First-principles data

binary-encounter-Bethe (BEB) theory on Hartree-Fock orbitals with an ωB97M-V threshold predicts that gaseous BMe2 (name: dimethylboron) (remark: not checked against measurements) has a maximum total EI cross section of 8.20 Å² and an electron energy at which the ionization cross section peaks of 70 eV.

binary-encounter-Bethe (BEB) theory on Hartree-Fock orbitals with an ωB97M-V threshold predicts that gaseous tBuNHNH2 (name: tert-butylhydrazine) has a maximum total EI cross section of 15.5 Å².